DFT results

At the r2SCAN meta-GGA level, the crystalline CuRu/a-Al2O3 interface, with 7 interfacial O atoms per nm² (remark: a learned potential made the glass; this method failed its lab check) shows an effective metal work function of 6.252 eV.
According to r2SCAN meta-GGA, the crystalline HfZrC2/a-Al2O3 interface (remark: a learned potential made the glass; this method failed its lab check) has an effective metal work function of 4.649 eV.
At the r2SCAN meta-GGA level, the Ag3Zr/a-Al2O3 interface (remark: a learned potential made the glass; this method failed a lab check: effective work function on HfO₂) shows an effective metal work function of 3.865 eV.
According to r2SCAN meta-GGA, the PtV/a-ZrO2 interface (remark: a learned potential made the glass; this method failed a lab check: effective work function on HfO₂) has an effective metal work function of 4.302 eV.
At the r2SCAN meta-GGA level, the CrRu/a-Al2O3 interface (remark: a learned potential made the glass; this method failed a lab check: effective work function on HfO₂) shows an effective metal work function of 4.228 eV.
At the r2SCAN meta-GGA level, crystalline OsPt on amorphous Al2O3 with 2 O/nm² between them (remark: a learned potential made the glass; this method failed its lab check) shows an effective metal work function of 5.424 eV.
According to r2SCAN meta-GGA, the CaZr/a-ZrO2 interface (remark: a learned potential made the glass; this method failed a lab check: effective work function on HfO₂) has an effective metal work function of 3.590 eV.
At the r2SCAN meta-GGA level, crystalline IrTa on amorphous HfSiO4 (remark: a learned potential made the glass; this method failed its lab check) shows an effective metal work function of 4.745 eV.
According to r2SCAN meta-GGA, crystalline Ta3NbC4 on amorphous HfSiO4 with 7 O/nm² between them (remark: a learned potential made the glass; this method failed its lab check) has an effective metal work function of 4.571 eV.
According to r2SCAN meta-GGA, largely disordered NbNi on amorphous Al2O3 (remark: a learned potential made the glass; this method failed its lab check) has an effective metal work function of 3.725 eV.
According to r2SCAN meta-GGA, the Cr3Si/a-ZrO2 interface (remark: a learned potential made the glass; this method failed a lab check: effective work function on HfO₂) has an effective metal work function of 4.099 eV.
According to r2SCAN meta-GGA, the Re/a-ZrO2 interface (remark: a learned potential made the glass; this method failed a lab check: effective work function on HfO₂) has an effective metal work function of 4.297 eV.
At the r2SCAN meta-GGA level, the largely disordered Al3Ni/a-HfO2 interface, with 2 interfacial O atoms per nm² (remark: a learned potential made the glass; this method failed its lab check) shows an effective metal work function of 3.374 eV.
At the r2SCAN meta-GGA level, the ReRu/a-HfSiO4 interface (remark: a learned potential made the glass; this method failed a lab check: effective work function on HfO₂) shows an effective metal work function of 4.425 eV.
According to r2SCAN meta-GGA, the crystalline TiAlN2/a-HfO2 interface, with 4.5 interfacial O atoms per nm² (remark: a learned potential made the glass; this method failed its lab check) has an effective metal work function of 4.737 eV.
At the r2SCAN meta-GGA level, the Sc/a-ZrO2 interface (remark: a learned potential made the glass; this method failed a lab check: effective work function on HfO₂) shows an effective metal work function of 3.639 eV.